Computed values

Compound	Symmetry	Case	Method	Electron affinity [eV]
alpha-cristobalite germanium oxide(001)	#92	14.4 Å slab	PBEsol	5.96
rhombohedral YAlO3 (yttrium orthoaluminate)	#167	(11-20) slab, 10.6 Å slab	HSE06@PBE	2.10